MnFePtCo in Pmmm (+0.5% biaxial strain in the (100) plane) was studied in PBE, where its magnetization M equals 0.00 μB/atom.

Mn₂HgSn in Pmmm (+4.5% biaxial strain in the (100) plane) was studied in PBE, where its magnetization M equals 0.00 μB/atom.

Rb2KCrF6 in Fm-3m was studied in HSE06, where its magnetization M equals 0.30 μB/atom.

Sr₄MnTaO₈ in Cmmm was studied in PBE+U, where its magnetization M equals 0.00 μB/atom.

Within PBEsol, MnFePtNi5 in P4/mmm (-1% biaxial strain in the (100) plane) is found to have a magnetization M of 1.22 μB/atom.

eta carbide (Fe₂C) (+3% biaxial strain in the (100) plane) was studied in LDA, where its magnetization M equals 1.13 μB/atom. In the lab, unstrained Fe2C (ε) shows a saturation moment per atom of 1.15 μB.

MnRh in Pm3̄m (+2% biaxial strain in the (001) plane) was studied in revPBE, where its magnetization M equals 2.06 μB/atom.

Zr₂WVO₈ in Cmmm was studied in optB88-vdW, where its magnetization M equals 0.25 μB/atom.

Ni₂In₃V₃O₁₄ in P31m was studied in r2SCAN, where its magnetization M equals 0.00 μB/atom.

CoNi₃B₂ in Fmm2 (+1.5% biaxial strain in the (001) plane, other dimensions held) was studied in PBE, where its magnetization M equals 0.16 μB/atom.

Within LDA, ferrous oxide (FeO) in Fm3̄m (+2.4% biaxial strain in the (111) plane) is found to have a magnetization M of 2.00 μB/atom.

FeSbS₄ in Cmmm was studied in PBE, where its magnetization M equals 0.00 μB/atom.

TiCo3Al2 in P-3m1 was studied in PBEsol, where its magnetization M equals 0.15 μB/atom.

CsCl-type MnHg in Pm3̄m was studied in rSCAN, where its magnetization M equals 0.00 μB/atom.

Within PBE, Heusler Ni₂MnSn is found to have a magnetization M of 1.02 μB/atom. When it is measured, the saturation moment per atom is 1.05 μB (L21, spontaneous magnetisation at 4.2 or 5 K).

Within PBEsol, an isolated sheet of VSnSe₄ (+1.6% biaxial strain in its plane) (remark: doubtful) is found to have a magnetization M of 0.13 μB/atom.